First-principles data

We ran r2SCAN meta-GGA on an O atom (bonded to 2 In and 1 Ga; 1.81 Å from the defect) at an O vacancy (charge +2; the missing O was bonded to 1 In, 1 Ga and 1 Zn; nearest metals In at 1.9 Å, Zn at 2.0 Å, Ga at 2.5 Å, Ga at 3.1 Å and Ga at 3.3 Å) in a-InGaZnO<sub>4</sub> obtained at a quenching rate of 270 K ps⁻¹ (remark: such values missed their lab check; a learned potential made the glass) and found that its C_Q (e²qQ/h) of ¹⁷O is 5.77 MHz and its asymmetry η<sub>Q</sub> of the quadrupole coupling tensor is 0.44.